| Crystal | Symmetry | Case | Method | Remark | Result | experiment |
|---|---|---|---|---|---|---|
| Zr3S | P42/n | (1 2 1) surface | r2SCAN meta-GGA | - | work function 3.6 eV | - |
| SrThIr4 | F-43m | - | r2SCAN meta-GGA | - | shear modulus 70.5 GPa; Young's modulus 189 GPa | - |
| HgCdSeS | R3m | - | r2SCAN+rVV10 | - | formation energy -0.5 eV/atom | - |
| Y2PtSi2 | C2/m | - | r2SCAN meta-GGA | - | shear modulus 64 GPa; Young's modulus 162 GPa | - |
| Ho2GaSi | P21/m | (012) surface | r2SCAN meta-GGA | - | work function 3.7 eV | - |
| Y6MoO12 | R-3 | - | r2SCAN meta-GGA | - | net magnetic moment 0.0 μB/atom | - |
| Sc2WO6 | P42/mnm | - | r2SCAN meta-GGA | - | density 5.82 g/cm³; energy above competing phases 9 meV/atom; cohesive energy 6.87 eV/atom | - |
| NaBa4B3N6 | Im-3m | - | diffusion Monte Carlo on cohesion (with LDA's fixed nodes) | - | cohesive energy by diffusion Monte Carlo 5.10 eV per atom | - |
| CaSiN2 | Cmce | (0 1 0) surface | r2SCAN meta-GGA | - | ionization energy 2.2 eV | - |
| TiV7 | R-3m | - | r2SCAN meta-GGA | - | shear modulus 38 GPa; Young's modulus 103 GPa | - |
| ScMoO2 | C2/c | - | r2SCAN+U | - | largest atomic moment 2.13 μB; magnetisation 0.00 T; lead of parallel spins over the best other order -567 meV per magnetic atom | - |
| 8H-SiC | - | - | the RPA on formation and cohesion (on r2SCAN's orbitals) | - | cohesive energy by the RPA 6.14 eV per atom; formation energy by the RPA -0.35 eV per atom | SiC (phase not stated): cohesive energy 1230 kJ/mol (enthalpy of atomization); SiC (β, cubic, F-43m): formation enthalpy -65.3 kJ/mol (298 K) |
| NbMo5 | Cmmm | (0 0 1) surface | r2SCAN meta-GGA | - | surface energy 2.9 J/m2 | - |
| Gd2Ni(SO4)2(TeO3)2 | P-1 | - | r2SCAN+U | - | theoretical band gap 4.1 eV | - |
| CsInH4 | I41/amd | - | r2SCAN meta-GGA | - | net magnetic moment 0.0 μB/atom | - |
| AuInI4 | I-4 | (1 2 1) surface | r2SCAN+rVV10 | perhaps lowered by a distortion | surface energy 0.2 J/m2 | - |
| Sr2GeN2 | Cmce | - | r2SCAN+rVV10 | - | net magnetic moment 0.0 μB/atom | - |
| FeCoBe2 | P4/mmm | - | PBEsol+DMFT at 600 K with a fixed double counting | - | magnetic ions' share of the states at the poorer edge of the gap by DMFT, taken as 0 if there is no gap or a wide band sets it 0.00 % | - |
| ScTi2Co3 | P4/mmm | (111) surface | r2SCAN meta-GGA | - | work function 3.7 eV | - |
| RbMgBO3 | P213 | - | r2SCAN meta-GGA | - | bulk modulus 62 GPa | - |
| Ca3LaNi2 | C2/m | - | r2SCAN meta-GGA | - | theoretical band gap 0.0 eV | - |
| C5H10N2F2 | C2/c | - | diffusion Monte Carlo on cohesion (with LDA's fixed nodes) | - | cohesive energy by diffusion Monte Carlo 4.24 eV per atom | - |
| ThAl4C4 | I4/m | (1 3 0) surface | r2SCAN meta-GGA | - | surface energy 1.5 J/m2 | - |
| Li4CdO3 | R-3m | (0001) surface | r2SCAN meta-GGA | - | surface energy 0.6 J/m2 | - |
| fluorite-type MnF2 | - | - | r2SCAN+U | - | theoretical least direct gap 4.11 eV | MnF2 (rutile, P42/mnm): band gap 9.0 eV |
| RbSrBO3 | P63/mmc | - | r2SCAN meta-GGA | - | formation energy -2.7 eV/atom | - |
| Mg3O2(OH)2 | P-3m1 | - | r2SCAN+rVV10 | - | shear modulus 60 GPa; Young's modulus 148 GPa | - |
| Na2Pb3S4 | C2/m | - | r2SCAN+rVV10 | - | formation energy -0.8 eV/atom | - |
| CaNi2As2 | I4/mmm | (1 0 2) surface, spin-paired calculation | r2SCAN meta-GGA | - | surface energy 0.8 J/m2 | - |
| Ni2Ge3O8 | C2/m | - | LDA+U | - | twist of the spin spiral, by the generalised Bloch theorem 221 ° per nm | - |
| Y3ZnIn2 | P4/mmm | - | DFT (PBEsol) | - | net magnetic moment 0.0 μB/atom | - |
| bcc Fe | Im-3m | - | r2SCAN meta-GGA | - | bulk modulus 177 GPa | bulk modulus 168 GPa (α, 300 K) |